Simulation summary

HfZr2O6 (Immm), under 5 GPa / DFT-LDA / longest distance from Hf to its first shell of neighbours: 2.153 Å / change in volume: -1.729 %
FeNi4Ag3O8 (C2/m) / PBE+U / largest spin moment on one atom: 4.210 μB
Nb2TiVO8 (Cm) / CHGNet 0.3.0 (machine-learned potential) / bulk modulus: 126 GPa
IrBr3, sheet / DFT (PBE) / ionization potential: 5.65 eV